| Compound | Space group | System | Method | Remark | Common logarithm of the equilibrium Cl-to-host atom ratio in solid solution at 100 °C | Common logarithm of the equilibrium Cl-to-host atom ratio in solid solution at 400 °C | Common logarithm of the equilibrium Cl-to-host atom ratio in solid solution at 800 °C |
|---|---|---|---|---|---|---|---|
| Ta | Im-3m | Cl trapped at a vacancy, vacancies in equilibrium, under 1 bar each of HCl and H2, if no compound forms | r²SCAN | not checked against measurements | -37.3 | -22.5 | -15.5 |